Q: What does r2SCAN give for Hf at an Zr site in a-Ru$_{50}$Zr$_{50}$ (mean over sites) (remark: this method missed its lab check; a learned potential made the glass; only 1 site gave a value; sites were chosen for an easy hop of the host's atom)?
A: The activation energy of the vacancy hop relative to that of Zr itself (difference in barriers minus vacancy binding) is 0.10 eV.